Computed values

[rVV10] Ca2CdZnO2S2 (P3m1): Debye temperature from elastic wave velocities = 353.9 K